First-principles data

With r2SCAN, we obtain for Al₂La₂GeS₈ [Cmc2₁] a bulk modulus of 53 GPa. With r2SCAN, we obtain for VSr₂H₆ [Fm3̄m] a volume of 13 Å³/atom. Calculations on SnAg₃Ba₃ [C2/m] with r2SCAN yield an electrons per atom (filled shells, Ba 5p) of 6.0, a band centre from the Fermi level (filled shells, Ba 5p) of -14.27 eV, an electrons per atom (filled shells, Ag 4d) of 9.9, a band centre from the Fermi level (filled shells, Ag 4d) of -4.81 eV, an electrons per atom (filled shells, Sn 5s) of 1.7 and a band centre from the Fermi level (filled shells, Sn 5s) of -6.94 eV. Calculations on Tl₂Li₃I₅ [C2/m] with r²SCAN+rVV10 yield a distance to the next valence band of 0.35 eV. Calculations on ordered Cs₀.₇₅K₀.₂₅F [Cmmm] with r2SCAN yield a field gradient Vzz (K) of 0.88 ×10²¹ V/m², a field gradient's asymmetry (K) of 0.10, a quadrupole coupling size (K) of 1.28 MHz and a highest NQR line (K) of 0.643 MHz. Calculations on Sn₂La₂Ca [P4/mbm] with r2SCAN yield a volume of 33 Å³/atom. Calculations on MoCuRbCl₆ [C2] with r²SCAN+U+rVV10 yield an electrons per atom (filled shells, Rb 4p) of 6.0, a band centre from the valence band top (filled shells, Rb 4p) of -9.41 eV, an electrons per atom (filled shells, Cu 3d) of 9.4, a band centre from the valence band top (filled shells, Cu 3d) of -2.20 eV, an electrons per atom (filled shells, Mo 4d) of 4.5 and a band centre from the valence band top (filled shells, Mo 4d) of -2.66 eV. With r2SCAN, we obtain for ScRuCuGa [F-43m] a nearest neighbours (Ru–Ga) of 2.67 Å, a nearest neighbours (Sc–Cu) of 2.67 Å and a nearest neighbours (Sc–Ru) of 2.67 Å. Calculations on CdCu₂Nd₂ [P4/mbm] with r2SCAN yield a nearest neighbours (Cu–Cu) of 2.56 Å, a nearest neighbours (Nd–Cu) of 2.96 Å and a nearest neighbours (Cu–Cd) of 3.09 Å. Calculations on Ag9ZnAl2 [P4/mmm] with r2SCAN yield a reflectance (450 nm) of 61 %, a reflectance (550 nm) of 79 %, a reflectance (633 nm) of 77 % and a reflectance (650 nm) of 77 %. With r2SCAN, we obtain for Ni₃TaSe₄ [P4̄3m] a plasma frequency of 1.32 eV, a rms Fermi velocity of 2.21 ×10⁵ m/s, a resistivity times mean free path of 67.0 ×10⁻¹⁶ Ω m² and a spin polarisation of current of -100 %. Calculations on NaHAt [P1̄] with r²SCAN with spin–orbit coupling yield a valence spin splitting of 0.00 meV, a valence spin splitting coefficient α of 0.00 eV Å, a conduction spin splitting of 0.00 meV and a conduction spin splitting coefficient α of 0.00 eV Å. Calculations on GaGeBr5 [Cc] with r²SCAN with spin–orbit coupling yield a valence spin splitting of 10 meV, a valence spin splitting coefficient α of 0.21 eV Å and a conduction spin splitting of 12 meV. With r²SCAN with spin–orbit coupling, we obtain for PdNi₈Ca₃ [R3̄m] an orbital moments (spins along c, Pd) of 0.004 μB and an orbital moments (spins along a, Pd) of 0.003 μB. Calculations on Zn₂Ag₅Sc [Amm2] with r2SCAN yield a mean Bader charge (Sc) of 1.55 e, a mean Bader charge (Ag) of -0.32 e and a mean Bader charge (Zn) of 0.03 e. Calculations on Al₄Pt₄Ba [I4/m] with r2SCAN yield an elastic constant (C11) of 147 GPa, an elastic constant (C12) of 105 GPa, an elastic constant (C13) of 74.8 GPa, an elastic constant (C33) of 244 GPa, an elastic constant (C44) of 22.0 GPa and an elastic constant (C66) of 58.1 GPa. Calculations on In₄Ba₅Te₄S₇ [Imm2] with r²SCAN+rVV10 yield a hole mass (along c) of 0.39 m_e and a hole mass (along a) of 1.9 m_e. Calculations on ordered Sr₀.₅Ca₀.₅O [P4/mmm] with r2SCAN yield a shear modulus of 68.3 GPa, a Young's modulus of 168 GPa, a Poisson ratio of 0.23, a density of 4.25 g/cm³, a hydrostatic bulk modulus of 103 GPa and a universal anisotropy index of 0.03. Calculations on La₃SbO₇ [P1̄] with r2SCAN yield an energy above hull of 16 meV/atom, a cohesive energy of 6.25 eV/atom, a density of 6.41 g/cm³ and a formation energy with spin-orbit coupling of -3.139 eV/atom. With r²SCAN+rVV10, we obtain for SnThI₆ [P3̄1c] an electrons per atom (filled shells, I 5p) of 5.2 and a band centre from the valence band top (filled shells, I 5p) of -1.99 eV. With r2SCAN, we obtain for NbNa₂PN₄ [I4̄] a mean electron effective mass of 1.20 m_e. Calculations on the 189Os Mössbauer effect in OsRa₂O₆ [Fm3̄m] with r2SCAN yield an isomer shift against a source of ¹⁸⁹Ir (Os) of -2.94 mm/s and a quadrupole coupling (Os) of 0.00 mm/s. Calculations on In₃AuLa₄ [P4/mmm] with r2SCAN yield a states at Fermi level with spin-orbit coupling of 0.85 per eV per atom. Calculations on dipotassium terephthalate [P2₁/c] with r²SCAN+rVV10 yield an electron density of states mass of 5.9 m_e, an effective density of conduction states at 300 K of 3.6e+20 per cm³, a distance to the next conduction band of 0.00 eV, a hole mass of 7.7 m_e, a hole density of states mass of 11 m_e and an effective density of valence states at 300 K of 8.9e+20 per cm³.